Calculated properties

## CoPdAu$_{2}$Sn$_{4}$ (C2/m)
r2SCAN results
DOS within ~0.2 eV of E$_{F}$: 0.476 states/eV per atom

## WCo5 (Cmmm)
HISS results
remark: doubtful: the cell isn't fully relaxed
net magnetic moment μ: 1.54 μB per atom

## VPt$_{3}$Se$_{6}$Te$_{2}$ (P3m1), +2% uniaxial strain along [11-20]
rev-vdW-DF2 results
remark: doubtful: the cells may differ in a second way, such as a distortion that only some of them made, so their differences needn't come from the stated change
DOS within ~0.4 eV of E$_{F}$: 0.477 states/eV per atom

## Al$_{5}$As$_{4}$Bi (I$\bar{4}$)
r2SCAN results
Debye temperature derived from elastic moduli: 347.6 K